[transition-state theory on rev-vdW-DF2//r2SCAN+rVV10 (no better than guessing on published processes)] clean W(110) vs. amorphous TiO2 with 4.1 OH/nm², initial uptake of tetrakis(dimethylamido)hafnium after the inhibitor acetic acid (100 Pa; a layer with a one-molecule gap in each cell wherever it stays), under 10 Pa of precursor (remark: this method missed its lab check on sticking probabilities; first steps on ideal surfaces, not a film's selectivity; one patch of a glass that a learned potential made; the limits are for a further step that takes 1 s or no time; this approach missed its lab check on selectivity; uptake on TiO2 may be too high; uptake on W(110) is rough): minimum log10 ratio of the uptake rate on W(110) to that on TiO2 at 350 °C = -25.2, upper bound on log10 of the uptake-rate ratio, W(110) to TiO2, at 350 °C = -23.1